DFT results

We ran r2SCAN on the Ta(Sn)^0 defect in TaSn2 [I4/mcm, No. 140] (24-atom cell) and found that its density of states within about 0.4 eV of the Fermi energy is 0.451 states/eV per atom.